Formula  System  Method  Result
[Cu(C5H7O2)2]⁻(aq)  distorted trigonal planar, singlet, ligand bound by 1 C and 2 carbonyl O; ligand, in any protonation state: acetylacetonate  ωB97M-V/SMD//B3LYP-D4 with no outer waters  IAO charge on Cu 0.79 e; mean intrinsic atomic orbital charge per acetylacetonate ligand -0.89 e
[Cu(C2H3O2)3(H2O)2]⁻(aq)  square pyramidal, doublet, ligand bound by 3 carboxyl O; ligand, in any protonation state: acetate  ωB97M-V/SMD//B3LYP-D4 with no outer waters  IAO charge on Cu 1.39 e; mean intrinsic atomic orbital charge per acetate ligand -0.75 e; IAO group charge averaged over the water ligands -0.07 e; IAO partial charge of the most positively charged hydrogen atom 0.409 e; Cu atomic spin density 0.75